W4Ag (I4/mmm, #139)
functional: GGA-PBEsol
near-Fermi-level density of states (DOS, window half-width ≈ 0.2 eV): 0.892 states/eV per atom

PtNiGeSi (Pm, #6), +2% isotropic strain within the (100) plane
functional: GGA-PBE
near-Fermi-level density of states (DOS, window half-width ≈ 0.2 eV): 0.321 states/eV per atom
ΔE vs. the undeformed cell: 7.565 meV per atom
average of the two in-plane principal stresses (tension taken as positive): 3.732 GPa